Within PBE0-D3(BJ) on r²SCAN+rVV10 geometries, the reaction Hf-O + NH3 → Hf-NH2 + H-O of one molecule with one Hf-O bond in non-crystalline Hf2Si2O5N2 (site selected for a low-lying product state, Hf–O distance 1.96 Å, first shell of 6 O for the attacked Hf and 2 Hf for the leaving O, Hf–O–Hf = 147°) (remark: barely checked against measurements; a learned potential made the glass; other bonds change too; probably about 0.2 eV too low, to judge by coupled cluster on molecules; the search is unsure in glasses with a metal; the attacked bond doesn't fully break) is found to have a TS energy (relative to the isolated molecule and bare glass) of -0.18 eV.